[DFT (PBEsol)] Cr4Na4PAs3 (Pmm2, No. 25): net spin moment = 0.75 μB per atom
[rSCAN] NiCu (Pm-3m): net spin moment = 0.13 μB per atom
[DFT (PBE)] NbRuSr2O6 (P4/mmm, No. 123), under biaxial strain of +3% in the (001) plane: net spin moment = 0.13 μB per atom
[PBE+U] CoMn7Na4O16 (P2/m, No. 10): net spin moment = 0.93 μB per atom
[r2SCAN+D3(BJ)] LiGd2ZnIn2 (P-6m2): net spin moment = 2.57 μB per atom
[WC] NiMnPtCo (P4mm, No. 99): net spin moment = 1.22 μB per atom
[PW91] WVO5 (Amm2, No. 38), constrained to the SnWO5 lattice: net spin moment = 0.13 μB per atom
[RPBE] Zn2CuO3 (Cm, No. 8): net spin moment = 0.00 μB per atom